{"compound": "Au6Zn8Sn", "space_group": "R-3", "method": "r2SCAN", "ΔH_f [eV/atom]": -0.2}
{"compound": "Pd5BiSe2", "space_group": "I4/mmm", "method": "r2SCAN", "ΔH_f [eV/atom]": -0.3}
{"compound": "CaLa2Co", "space_group": "R3m", "method": "r2SCAN", "ΔH_f [eV/atom]": 0.0}
{"compound": "Ti3Co5", "space_group": "Cmmm", "method": "r2SCAN", "ΔH_f [eV/atom]": -0.3}